Task: estimate the LDA result for a neutral silver vacancy (VAg) (5-fold site) in LaAg2Al2 (P4/nmm, No. 129) (40-atom supercell).
Answer: electronic density of states near the Fermi level (within about 0.4 eV) 0.618 states/eV per atom

Task: estimate the r2SCAN+rVV10 result for a neutral S-on-Bi antisite in MnBiS2Cl (Pnma) (40-atom cell) (remark: not the ground state).
Answer: net spin magnetisation per cell 37 Bohr magnetons and highest spin moment of any atom 4.515 Bohr magnetons

Task: estimate the PET-OMat-S (machine-learned potential) result for MnNiZn3Cd3 (Amm2, No. 38).
Answer: bulk modulus K 48 GPa

Task: estimate the r2SCAN result for a bismuth dopant on a tellurium site (BiTe) (site 2 of 2) in InGa2TeSe2 (P3m1, No. 156) (1/8 substitution) (remark: doubtful: it includes the strain energy of another functional's geometry).
Answer: substitution energy 1.59 eV